At the r²SCAN ΔSCF on r²SCAN+rVV10 geometries level, a C atom (in C10H10ClHf; bonded to H, 2 C and Hf; one of 10 alike) of the adsorbed product of the step O-H* + HfCp2Cl2 → O-Hf(C5H5)2Cl* + HCl on silanol-terminated SiO2 (α-cristobalite, (101) face) with 4.9 single ≡Si–OH sites per nm² (surface coverage 0.61 nm⁻²) (remark: not checked against measurements; the product may have lower forms) shows a core-level C 1s binding-energy shift (relative to C bonded to H, 2 C and Hf in gaseous HfCp2Cl2) of -0.01 eV, an initial-state part of the C 1s shift (relative to C bonded to H, 2 C and Hf in gaseous HfCp2Cl2) of 0.56 eV and a final-state (screening) part of the C 1s shift (relative to C bonded to H, 2 C and Hf in gaseous HfCp2Cl2) of -0.57 eV.